Computed values

BEEF-vdW on rescaled rev-vdW-DF2 geometries predicts that inward fluorine diffusion at IrSi(011) (Si-terminated) (axes b < a < c, 1.3 F atoms/nm², from its most stable site on the surface to that up to 2.15 Å deep) (remark: not checked against measurements; the saddle leads to a state with a displaced host atom) has an overall energy barrier without zero-point correction of 5.68 eV. ωB97M-V//r2SCAN+rVV10 gives the reaction O-H* + MgCp2 → O-Mg(C5H5)* + CpH (first ligand exchange) on hydroxylated α-Al2O3 substrate, (0001) face, bridging OH site density 15.3 nm⁻² (1.37 nm² cell) (remark: r2SCAN+rVV10 missed its lab check on barriers; a higher saddle may lie on the way; the path ends above the lowest product, and the step's own rise may be far lower) an energetic span of the reaction path, desorption included (largest rise from any state to a later one) of 0.91 eV. HSE06-D3(BJ)//r2SCAN+rVV10 gives the ligand transfer F* + SiCl(CH3)3 → Cl* + SiF(CH3)3, which hands Cl to a top Zr atom (originally bonded to 6 F) on (100) crystal plane of beta-phase ZrF4, as a surface (1.54 nm² cell) (remark: r2SCAN+rVV10 missed its lab check on barriers; a lower path may exist; a more strongly bound state lies off this path) an effective barrier including desorption, defined as the largest rise from any state to a later state of 1.03 eV. HSE06-D3(BJ)//r2SCAN+rVV10 predicts that the reaction O-H* + AlMe3 → O-AlMe2* + CH4 (first ligand exchange) on α-cristobalite SiO2(101) with 2.4 OSiMe3 and 2.4 OH per nm² (1.63 nm² cell) (remark: r2SCAN+rVV10 missed its lab check on barriers; includes a rearrangement after desorption) has an overall barrier for reaction and desorption, taken as the largest uphill energy difference from any earlier to any later state of 0.52 eV. rev-vdW-DF2//r2SCAN+rVV10 predicts that the ligand transfer F* + Sn(CH3)4 → CH3* + SnF(CH3)3, which hands CH3 to a top Hf atom (originally bonded to 6 F) on HfF4(100) surface (1.52 nm² cell) (remark: r2SCAN+rVV10 missed its lab check on barriers; a more strongly bound state lies off this path) has an effective barrier including desorption, defined as the largest rise from any state to a later state of 1.51 eV. RPBE//r2SCAN+rVV10 predicts that the reaction O-H* + Ta(NMe2)5 → O-Ta(NMe2)4* + HNMe2 (first ligand exchange) on hydroxylated monoclinic HfO2(-111) with 2.3 terminal and 2.3 bridging OH/nm² (1.31 nm² cell) (remark: r2SCAN+rVV10 missed its lab check on barriers; a barrierless path may exist; the path ends above the lowest product, and the step's own rise may be far lower) has an energetic span of the reaction path, desorption included (largest rise from any state to a later one) of 1.39 eV. RPBE on rescaled rev-vdW-DF2 geometries predicts that inward diffusion of F at the Si-terminated Mo3Si(110) surface (the most weakly bound atom of an adsorbed layer of 10.3 F atoms/nm² (7 per cell), with the others left on the surface, from its most stable site on the surface to that up to 2.15 Å deep) (remark: not checked against measurements; metastable, as a structure with another adatom moved lies lower; the saddle leads to a state with another adatom moved) has an overall energy barrier without zero-point correction of 5.21 eV. ωB97M-V//r2SCAN+rVV10 predicts that the reaction O-H* + Ta(NMe2)5 → O-Ta(NMe2)4* + HNMe2 (first ligand exchange) on hydroxylated (001) surface of monoclinic ZrO2, bearing 7.5 bridging OH groups per square nanometre (1.07 nm² cell) (remark: r2SCAN+rVV10 missed its lab check on barriers; the path ends above the lowest product, and the step's own rise may be far lower) has an energetic span of the reaction path, desorption included (largest rise from any state to a later one) of 1.15 eV. rev-vdW-DF2//r2SCAN+rVV10 predicts that the reaction O-Ti(NMe2)3* + H2O → O-Ti(NMe2)2(OH)* + HNMe2 (co-reactant's ligand exchange; following O-H* + Ti(NMe2)4 → O-Ti(NMe2)3* + HNMe2; the grafted Ti is bonded to two O of the surface) on amorphous InGaZnO4 with an areal OH density of 6.9 groups/nm² (1.16 nm² cell) (remark: r2SCAN+rVV10 missed its lab check on barriers; a higher saddle may lie on the way; one patch of a glass that a learned potential made; the path ends above the lowest product, and the step's own rise may be far lower) has an energetic span of the reaction path, desorption included (largest rise from any state to a later one) of 0.87 eV. rev-vdW-DF2 predicts that outward diffusion of F at the Si-terminated PtSi(011) surface (axes b < a < c, 1.3 F atoms/nm², from its most stable site up to 2.37 Å deep to that on the surface) (remark: not checked against measurements; the saddle leads to a state with a displaced host atom) has an overall energy barrier without zero-point correction of 1.11 eV, a zero-point energy correction to the barrier of -0.01 eV and a frequency prefactor evaluated at 300 °C of 3.7e+12 s⁻¹. RPBE on rescaled rev-vdW-DF2 geometries predicts that near-surface diffusion of N deeper into Si/Ti-terminated TiSi(210) (axes b < c < a, the most weakly bound atom of an adsorbed layer of 5.1 N atoms/nm² (5 per cell), with the others left on the surface, from its most stable site on the surface to that up to 2.15 Å deep) (remark: not checked against measurements) has an overall energy barrier without zero-point correction of 1.14 eV. HSE06-D3(BJ)//r2SCAN+rVV10 gives the reaction N-H* + N-Al(NH2)2* → (N)2Al(NH2)* + NH3 (condensation; following N-H* + AlMe3 → N-AlMe2* + CH4 and then N-AlMe2* + NH3 → N-AlMe(NH2)* + CH4 and then N-AlMe(NH2)* + NH3 → N-Al(NH2)2* + CH4; the grafted Al is bonded to one N and two NH2 of the surface) on β-Si3N4(0001) surface with 6.0 NH2/nm² and 6.0 NH/nm² (1.50 nm² cell) (remark: not checked against measurements; the path ends above the lowest product, and the step's own rise may be far lower) an overall barrier for reaction and desorption, taken as the largest uphill energy difference from any earlier to any later state of 1.27 eV. HSE06-D3(BJ)//r2SCAN+rVV10 with a ωB97M-V cluster correction predicts that the reaction Si-H* + Al(OiPr)3 → Si-Al(OiPr)2* + iPrOH (ligand exchange on a hydrogen-ended surface) on 2×1-reconstructed Si(100) surface with each dimer atom capped by a single hydrogen atom (1.18 nm² cell) (remark: not checked against measurements) has an overall barrier for reaction and desorption, taken as the largest uphill energy difference from any earlier to any later state of 1.37 eV. RPBE on rescaled rev-vdW-DF2 geometries gives inward diffusion of H at the stepped Rh(211) surface (1.4 H atoms/nm², from its most stable site on the surface to that up to 2.15 Å deep) (remark: the same calculation in rev-vdW-DF2 missed its lab check) an overall energy barrier without zero-point correction of 0.81 eV. rev-vdW-DF2 predicts that diffusion of subsurface F toward the stepped Mo(321) surface (the most weakly bound atom of an adsorbed layer of 10.8 F atoms/nm² (6 per cell), with the others left on the surface, from its most stable site 2.15 to 4.3 Å deep to that up to 2.15 Å deep) (remark: not checked against measurements) has an overall energy barrier without zero-point correction of 0.32 eV, a zero-point energy correction to the barrier of -0.03 eV and a frequency prefactor evaluated at 300 °C of 8.3e+12 s⁻¹. rev-vdW-DF2 gives outward diffusion of N at the Ru(10-10) surface (the most weakly bound atom of an adsorbed layer of 4.3 N atoms/nm² (3 per cell), with the others left on the surface, from its most stable site up to 2.15 Å deep to that on the surface) (remark: not checked against measurements) an overall energy barrier without zero-point correction of 0.05 eV, a zero-point energy correction to the barrier of -0.01 eV and a frequency prefactor evaluated at 300 °C of 6.2e+12 s⁻¹.